DFT results

Crystal; Case; Functional; Remark; Result
bare Ir(111) substrate; ordered monolayer of the amine C6H7N (R-NH2 → RNH2*, R = phenyl), surface density 3.93 molecules per nm², 2 in each cell; BEEF-vdW on rev-vdW-DF2 geometries; "this kind of calculation missed its lab check; such changes were mostly too negative"; work function shift relative to the uncoated surface -2.56 eV
bare Ni(111) substrate; ordered monolayer of the amine C4H11N (R-NH2 → RNH2*, R = butyl), surface density 4.81 molecules per nm², 1 in each cell; r2SCAN+rVV10 on rev-vdW-DF2 geometries; "this kind of calculation missed its lab check; such changes were mostly too negative"; work function shift relative to the uncoated surface -3.06 eV
bare Cu(110) substrate; ordered monolayer of the amine C4H11N (R-NH2 → RNH2*, R = butyl), surface density 5.58 molecules per nm², 1 in each cell; optB88-vdW on rev-vdW-DF2 geometries; "this kind of calculation missed its lab check; such changes were mostly too negative; noisy by about 0.05 eV; a thicker slab binds a little more weakly"; work function shift relative to the uncoated surface -2.71 eV
4H-SiC(0001), with one OH on each top Si atom; ordered monolayer of the silanetriol C6H7F9O3Si (O-H* + R-Si(OH)3 → O-Si(OH)2R* + H2O, R = 1H,1H,2H,2H-perfluorohexyl), surface density 2.44 molecules per nm², 1 in each cell; BEEF-vdW on rev-vdW-DF2 geometries; "this kind of calculation missed its lab check; on the hexagonally stacked one of this polytype's two terraces; such changes were mostly too negative; the silanes aren't cross-linked; the uncoated slab has two close forms, which differ in work function"; work function shift ΔΦ on coating (vacuum-level step, excluding band bending) 1.65 eV
bare NiAl(110); ordered monolayer of the thiol C11H25NS (R-SH → RS* + ½ H2, R = 11-aminoundecyl), 4.33 molecules per nm², 1 per cell; BEEF-vdW on rev-vdW-DF2 geometries; "this kind of calculation missed its lab check; such changes were mostly too negative"; work function shift relative to the uncoated surface -2.36 eV
bare CoSi2(111), ending in a Si-Co-Si trilayer; ordered monolayer of the carboxylic acid C7H6O2 (R-COOH → RCOO* + ½ H2, R = phenyl), surface density 4.1 molecules per nm², 2 in each cell; rev-vdW-DF2; "this kind of calculation missed its lab check; such changes were mostly too negative"; work function shift relative to the uncoated surface -2.56 eV
bare monoclinic HfO2(001); ordered monolayer of the sulfonic acid C6H6O3S (R-SO3H → RSO3* + H*, R = phenyl, H* on a surface anion), 3.79 molecules per nm², 2 per cell; rev-vdW-DF2; "this kind of calculation missed its lab check; such changes were mostly too negative; the surface may rebuild to a lower form"; work function shift ΔΦ on coating (vacuum-level step, excluding band bending) -1.85 eV
clean (001) surface of tetragonal, β-Mo2N-structured W2N; ordered monolayer of the amine C4H11N (R-NH2 → RNH2*, R = butyl), surface density 3.64 molecules per nm², 2 in each cell; BEEF-vdW on rev-vdW-DF2 geometries; "this kind of calculation missed its lab check; such changes were mostly too negative"; work function shift relative to the uncoated surface -1.99 eV
hydroxylated monoclinic ZrO2(-111), with 4.5 bridging OH per nm²; ordered monolayer of the aminosilane C12H29NSi (O-H* + R-SiMe2(NMe2) → O-SiMe2R* + HNMe2, R = octyl), 2.25 molecules per nm², 1 per cell; optB88-vdW on rev-vdW-DF2 geometries; "this kind of calculation missed its lab check; such changes were mostly too negative; includes a rearrangement of the surface"; work function shift ΔΦ on coating (vacuum-level step, excluding band bending) 0.16 eV
pristine (10-10) face of AlN; ordered monolayer of the carboxylic acid C3H6O2 (R-COOH → RCOO* + H*, R = ethyl, H* on a surface anion), surface density 2.59 molecules per nm², 2 in each cell; rev-vdW-DF2; "this kind of calculation missed its lab check; such changes were mostly too negative"; work function shift ΔΦ on coating (vacuum-level step, excluding band bending) -1.63 eV
bare Al(111) substrate; ordered monolayer of the phosphonic acid C8H19O3P (R-PO(OH)2 → RPO3H* + ½ H2, R = octyl), surface density 3.63 molecules per nm², 1 in each cell; BEEF-vdW on rev-vdW-DF2 geometries; "this kind of calculation missed its lab check; such changes were mostly too negative; a thicker slab binds a little more weakly"; work function shift relative to the uncoated surface -1.64 eV
bare α-Al2O3(0001); ordered monolayer of the carboxylic acid C7HF5O2 (R-COOH → RCOO* + H*, R = pentafluorophenyl, H* on a surface anion), 2.04 molecules per nm², 2 per cell; optB88-vdW on rev-vdW-DF2 geometries; "this kind of calculation missed its lab check; such changes were mostly too negative; a surface atom has sunk, which raises the work function, and another form may be as low"; work function shift ΔΦ on coating (vacuum-level step, excluding band bending) 0.19 eV